DFT results

## hydroxylated rutile SnO2(110), with 4.7 terminal OH and 4.7 bridging OH per nm², after replacing 4.7 OH per nm² by F, simulation cell with a 1.29 nm² cross-section parallel to the surface
r²SCAN+rVV10 results
remark: from a provisional projection; sensitive to the slab's thickness
average ICOHP of the F-Sn bonds for added F coordinated to 1 Sn: -5.31 eV
mean BO(F–Sn) by ICOBI, added F bonded to 1 Sn: 0.50